First-principles data

compound	space group	case	method	remark	substitution energy [eV]
rhombohedral Zr₃Ir₄	R-3	Au substitutional on Ir (14-fold site), 1 out of 16	DFT-PBEsol	-	0.0
chalcopyrite zinc germanium arsenide	-	In substitutional on Ge, 1 out of 10	DFT-r2SCAN	doubtful	0.0
monoclinic CdZn₂Te₃	Cc	Tl substitutional on Cd, 1 out of 6	DFT-r2SCAN	-	1.4
triclinic ordered MoS₀.₂₅Se₀.₂₅Te₁.₅	P1	Nb substitutional on Mo (site 2 of 4), 1 out of 16	r2SCAN+rVV10	-	-1.2
monoclinic ordered YSc₁.₅Al₀.₅N₃	C2	Hf substitutional on Sc (site 2 of 3), 1 out of 9	MACE-MPA-0 (machine-learned potential)	-	-0.6
monoclinic Sc₆As₅Te	C2/m	W substitutional on Sc (site 2 of 2), 1 out of 18	DFT-HSE06	doubtful: it includes the strain energy of another functional's geometry	5.0
Co2AlSi2	P-3m1	Zn substituting for Al, 1 in 9	DFT-PBEsol	-	0.9
Na2CaPbCl6	R3	Se substituting for Cl (site 2 of 2), 1 in 18	DFT-HSE06	-	2.9
monoclinic tritin tetroxide (Sn₃O₄)	P2₁/c	Tl substitutional on Sn (3-fold site), 1 out of 12	optB88-vdW	doubtful: it includes the strain energy of another functional's geometry	2.2
monoclinic Cu₂I₃	Cc	Ag substitutional on Cu (site 2 of 2), 1 out of 12	DFT-r2SCAN	-	0.1
Ti5Ge3	P63/mcm	Ta substituting for Ge, 1 in 12	DFT-PBEsol	-	3.3
monoclinic Ta₃V₂C₅	C2/m	Ge substitutional on C (next to 3 Ta and 3 V), 1 out of 15	DFT-r2SCAN	-	3.1
orthorhombic Au₂Sn₂Sb	Cmc2₁	Si substitutional on Sn (next to 3 Au and 1 Sb), 1 out of 12	DFT-HSE06	doubtful: it includes the strain energy of another functional's geometry	0.5
tetragonal Zr₂TaRh	P4/mmm	Sn substitutional on Ta, 1 out of 8	DFT-HSE06	doubtful: it includes the strain energy of another functional's geometry	-1.0
hexagonal Cs₄Rb₂SbBi	P-6m2	Sr substitutional on Cs (next to 1 Bi, 4 Cs, 3 Rb and 3 Sb), 1 out of 16	PET-OMAD-S+D3(BJ) (machine-learned potential)	-	-0.1
NbW3Se7Te	P3m1	P substituting for Se (site 4 of 7), 1 in 21	DFT (LDA)	doubtful: it includes the strain energy of another functional's geometry	1.4
L12 Pt3Sn	Pm-3m	Y substituting for Sn, 1 in 8	rVV10	doubtful: it includes the strain energy of another functional's geometry	-2.6
trigonal Zr₃Ta₃Al₂C₄	P3m1	Zn substitutional on Al (next to 6 Al, 3 Ta and 3 Zr), 1 out of 6	MACE-MPA-0 (machine-learned potential)	-	0.7
In3AsSb2	P-4m2	Mg substituting for In (site 3 of 4), 1 in 12	DFT-r2SCAN	-	0.0
monoclinic Cs₂PdSb₂	C2/c	Ag substitutional on Pd, 1 out of 6	TM	doubtful: it includes the strain energy of another functional's geometry	1.0
Pd6InSb	P-6m2	Pb substituting for In, 1 in 6	PET-OMAD-S (machine-learned potential)	-	0.9
monoclinic SnSe₅	C2/m	Al substitutional on Sn, 1 out of 6	DFT (LDA)	doubtful: it includes the strain energy of another functional's geometry	-0.6
manganese aluminum boride MAB phase	-	Mg substitutional on Al, 1 out of 5	DFT-HSE06	doubtful: it relaxed to a cell whose proportions differ from the given one's by over 8%	-5.9
orthorhombic Sr₃PdP₄	Immm	Na substitutional on Sr (8-fold site), 1 out of 12	r2SCAN+SOC	-	1.9
MoO2Cl2	-	F substituting for O (site 2 of 2) in a sheet, 1 in 8	DFT-HSE06	-	-0.9
monoclinic MoAl₄	Cm	Bi substitutional on Mo (11-fold site), 1 out of 6	PET-OMat-S (machine-learned potential)	-	3.6
orthorhombic silicon diselenide	-	Mo substitutional on Si, 1 out of 12	PET-MAD-S 1.6+D3(BJ) (machine-learned potential)	-	1.7
ScHfP2	I41/amd	Zr substituting for Hf, 1 in 8	MS-PBEl	doubtful: it includes the strain energy of another functional's geometry	-0.3
β-WB	Cmcm	Ga substituting for B, 1 in 14	DFT (LDA)	doubtful: it includes the strain energy of another functional's geometry	3.1
monoclinic Cs₂Tl₃Br₅	C2/m	Zn substitutional on Tl (6-fold site), 1 out of 9	r2SCAN+rVV10	-	1.6
orthorhombic Sr₂Pd₄InAs₃	C222	Ca substitutional on Sr, 1 out of 6	SevenNet-l3i5 (machine-learned potential)	-	0.1
alpha-germanium monoselenide	-	S substitutional on Se, 1 out of 16	rVV10	-	-0.3